Calculated properties

formula & symmetry & method & remark & result \\
\hline
AgIrF$_{6}$ & #148 & r²SCAN & - & elongation of the equilibrium shape 1.18; flatness of the equilibrium shape 1; share of the equilibrium shape on its main form of face 100 %; mean surface energy of the equilibrium shape 0.13 J/m²; formation energy of a 5 nm particle -1.589 eV per atom; sphericity of the equilibrium shape 0.801 \\
NaBa$_{4}$Sb$_{3}$O$_{12}$ & #229 & r²SCAN & with most of the surface rearranged & elongation of the equilibrium shape 1; flatness of the equilibrium shape 1; share of the equilibrium shape on its main form of face 49 %; mean surface energy of the equilibrium shape 1.19 J/m²; formation energy of a 5 nm particle -2.240 eV per atom; sphericity of the equilibrium shape 0.98 \\
Ac$_{2}$BiTe & #59 & r²SCAN & - & elongation of the equilibrium shape 1.01; flatness of the equilibrium shape 1.016; mean surface energy of the equilibrium shape 0.47 J/m²; formation energy of a 5 nm particle -1.382 eV per atom; sphericity of the equilibrium shape 0.81 \\
lanthanum disilicate & #12 & r²SCAN+rVV10 & - & elongation of the equilibrium shape 1.01; flatness of the equilibrium shape 1.19; share of the equilibrium shape on its main form of face 20 %; mean surface energy of the equilibrium shape 1.096 J/m²; formation energy of a 5 nm particle -3.338 eV per atom; sphericity of the equilibrium shape 0.93 \\
TbZnGe & P63/mmc & r²SCAN+rVV10 & - & elongation of the equilibrium shape 1; flatness of the equilibrium shape 1.051; mean surface energy of the equilibrium shape 1.48 J/m²; formation energy of a 5 nm particle -0.575 eV per atom; sphericity of the equilibrium shape 0.94 \\
WC-type ZrSe & P-6m2 & r²SCAN & - & elongation of the equilibrium shape 1; flatness of the equilibrium shape 1; share of the equilibrium shape on its main form of face 49 %; mean surface energy of the equilibrium shape 1.46 J/m²; formation energy of a 5 nm particle -1.324 eV per atom; sphericity of the equilibrium shape 0.96 \\
hafnium silicate & #141 & r²SCAN+rVV10 & - & elongation of the equilibrium shape 1.38; flatness of the equilibrium shape 1; share of the equilibrium shape on its main form of face 50 %; mean surface energy of the equilibrium shape 1.646 J/m²; formation energy of a 5 nm particle -3.363 eV per atom; sphericity of the equilibrium shape 0.90 \\
Sc$_{15}$C$_{19}$ & #128 & r²SCAN & - & elongation of the equilibrium shape 1.28; flatness of the equilibrium shape 1; share of the equilibrium shape on its main form of face 36 %; mean surface energy of the equilibrium shape 1.646 J/m²; formation energy of a 5 nm particle -0.401 eV per atom; sphericity of the equilibrium shape 0.93 \\
thiospinel CuHf$_{2}$S$_{4}$ & - & r²SCAN+rVV10 & with most of the surface rearranged & elongation of the equilibrium shape 1; flatness of the equilibrium shape 1; mean surface energy of the equilibrium shape 0.927 J/m²; formation energy of a 5 nm particle -1.376 eV per atom \\
scandium pyrogermanate & #14 & r²SCAN & - & elongation of the equilibrium shape 1.05; flatness of the equilibrium shape 1.2; share of the equilibrium shape on its main form of face 30 %; mean surface energy of the equilibrium shape 0.97 J/m²; formation energy of a 5 nm particle -2.593 eV per atom; sphericity of the equilibrium shape 0.90 \\
Mn5Si3-type Zr5Si3 & P63/mcm & r²SCAN & - & elongation of the equilibrium shape 1; flatness of the equilibrium shape 1.139; share of the equilibrium shape on its main form of face 32 %; mean surface energy of the equilibrium shape 1.98 J/m²; formation energy of a 5 nm particle -0.571 eV per atom; sphericity of the equilibrium shape 0.96 \\
Hf$_{5}$Al$_{3}$C & #193 & r²SCAN & - & elongation of the equilibrium shape 1.07; flatness of the equilibrium shape 1; share of the equilibrium shape on its main form of face 32 %; mean surface energy of the equilibrium shape 2.00 J/m²; formation energy of a 5 nm particle -0.246 eV per atom; sphericity of the equilibrium shape 0.97 \\
Sc2Ni2Ge3 & Cmcm & r²SCAN & - & elongation of the equilibrium shape 1.07; flatness of the equilibrium shape 1.1; share of the equilibrium shape on its main form of face 47 %; mean surface energy of the equilibrium shape 1.30 J/m²; formation energy of a 5 nm particle -0.547 eV per atom; sphericity of the equilibrium shape 0.92 \\
calcite-type nickel carbonate & - & r²SCAN & - & elongation of the equilibrium shape 1; flatness of the equilibrium shape 1.53; share of the equilibrium shape on its main form of face 98 %; mean surface energy of the equilibrium shape 0.65 J/m²; formation energy of a 5 nm particle -1.353 eV per atom; sphericity of the equilibrium shape 0.78 \\
Ga2GeSe & I-42d & r²SCAN+rVV10 & - & elongation of the equilibrium shape 1.09; flatness of the equilibrium shape 1; share of the equilibrium shape on its main form of face 35 %; mean surface energy of the equilibrium shape 0.81 J/m²; formation energy of a 5 nm particle -0.189 eV per atom; sphericity of the equilibrium shape 0.96 \\
Sc$_{5}$TaC$_{4}$ & #12 & r²SCAN+rVV10 & - & elongation of the equilibrium shape 1.05; flatness of the equilibrium shape 1.16; share of the equilibrium shape on its main form of face 51 %; mean surface energy of the equilibrium shape 1.468 J/m²; formation energy of a 5 nm particle -0.502 eV per atom; sphericity of the equilibrium shape 0.84 \\
BaGaAlSe4 & P4/nbm & r²SCAN+rVV10 & - & elongation of the equilibrium shape 1.68; flatness of the equilibrium shape 1; share of the equilibrium shape on its main form of face 49 %; mean surface energy of the equilibrium shape 0.45 J/m²; formation energy of a 5 nm particle -1.280 eV per atom; sphericity of the equilibrium shape 0.88 \\
Os$_{3}$Te$_{8}$ & #148 & r²SCAN+rVV10 & - & elongation of the equilibrium shape 1.14; flatness of the equilibrium shape 1; share of the equilibrium shape on its main form of face 40 %; mean surface energy of the equilibrium shape 0.902 J/m²; formation energy of a 5 nm particle 0.138 eV per atom; sphericity of the equilibrium shape 0.94 \\
Ag$_{2}$MgSiS$_{4}$ & #121 & r²SCAN+rVV10 & with most of the surface rearranged & elongation of the equilibrium shape 1; flatness of the equilibrium shape 1.12; share of the equilibrium shape on its main form of face 41 %; mean surface energy of the equilibrium shape 0.62 J/m²; formation energy of a 5 nm particle -0.645 eV per atom; sphericity of the equilibrium shape 0.95 \\
Zn$_{2}$SnGeP$_{4}$ & #82 & r²SCAN+rVV10 & - & elongation of the equilibrium shape 1.05; flatness of the equilibrium shape 1; share of the equilibrium shape on its main form of face 24 %; mean surface energy of the equilibrium shape 1.04 J/m²; formation energy of a 5 nm particle -0.097 eV per atom; sphericity of the equilibrium shape 0.97 \\
La$_{2}$Pb$_{5}$ & #65 & r²SCAN+rVV10 & - & elongation of the equilibrium shape 1.04; flatness of the equilibrium shape 1.004; mean surface energy of the equilibrium shape 0.78 J/m²; formation energy of a 5 nm particle -0.433 eV per atom; sphericity of the equilibrium shape 0.93 \\
Fe$_{2}$GaSi & #123 & r²SCAN & - & elongation of the equilibrium shape 1; flatness of the equilibrium shape 1.11; mean surface energy of the equilibrium shape 1.245 J/m²; formation energy of a 5 nm particle 0.052 eV per atom; sphericity of the equilibrium shape 0.92 \\
Fe$_{4}$Ni$_{15}$Sn & #123 & r²SCAN & - & elongation of the equilibrium shape 1; flatness of the equilibrium shape 1.28; mean surface energy of the equilibrium shape 2.09 J/m²; formation energy of a 5 nm particle 0.071 eV per atom; sphericity of the equilibrium shape 0.92 \\
SrHf(PO$_{4}$)$_{2}$ & #12 & r²SCAN & - & elongation of the equilibrium shape 1.11; flatness of the equilibrium shape 1.43; share of the equilibrium shape on its main form of face 53 %; mean surface energy of the equilibrium shape 0.79 J/m²; formation energy of a 5 nm particle -2.983 eV per atom; sphericity of the equilibrium shape 0.852 \\
Na3BS3 & C2/c & r²SCAN+rVV10 & - & elongation of the equilibrium shape 1.33; flatness of the equilibrium shape 1.02; share of the equilibrium shape on its main form of face 32 %; mean surface energy of the equilibrium shape 0.392 J/m²; formation energy of a 5 nm particle -1.065 eV per atom; sphericity of the equilibrium shape 0.91 \\
YGa2 & P6/mmm & r²SCAN & - & elongation of the equilibrium shape 1; flatness of the equilibrium shape 1.087; mean surface energy of the equilibrium shape 1.15 J/m²; formation energy of a 5 nm particle -0.577 eV per atom; sphericity of the equilibrium shape 0.91 \\
La$_{4}$As$_{2}$O & #139 & r²SCAN+rVV10 & - & elongation of the equilibrium shape 1.15; flatness of the equilibrium shape 1; mean surface energy of the equilibrium shape 0.75 J/m²; formation energy of a 5 nm particle -1.625 eV per atom; sphericity of the equilibrium shape 0.95; share of the equilibrium shape on {001} 11.5 % \\
CsHf2(PO4)3 & R-3c & r²SCAN & - & elongation of the equilibrium shape 1.16; flatness of the equilibrium shape 1; share of the equilibrium shape on its main form of face 88 %; mean surface energy of the equilibrium shape 0.84 J/m²; formation energy of a 5 nm particle -2.888 eV per atom; sphericity of the equilibrium shape 0.84 \\
Sc3S2 & R-3m & r²SCAN & - & elongation of the equilibrium shape 1.2; flatness of the equilibrium shape 1; share of the equilibrium shape on its main form of face 100 %; mean surface energy of the equilibrium shape 0.73 J/m²; formation energy of a 5 nm particle -1.556 eV per atom; sphericity of the equilibrium shape 0.80 \\
MgHg2ZnTe4 & I-42m & r²SCAN+rVV10 & - & elongation of the equilibrium shape 1; flatness of the equilibrium shape 1.32; share of the equilibrium shape on its main form of face 44 %; mean surface energy of the equilibrium shape 0.33 J/m²; formation energy of a 5 nm particle -0.368 eV per atom; sphericity of the equilibrium shape 0.90 \\
La$_{2}$NiZn & #11 & r²SCAN & - & elongation of the equilibrium shape 1.11; flatness of the equilibrium shape 1.245; share of the equilibrium shape on its main form of face 24 %; mean surface energy of the equilibrium shape 0.80 J/m²; formation energy of a 5 nm particle -0.115 eV per atom; sphericity of the equilibrium shape 0.91 \\
CsNa$_{5}$Bi$_{2}$ & #156 & r²SCAN+rVV10 & - & elongation of the equilibrium shape 1; flatness of the equilibrium shape 1.81; share of the equilibrium shape on its main form of face 50 %; mean surface energy of the equilibrium shape 0.23 J/m²; formation energy of a 5 nm particle -0.393 eV per atom \\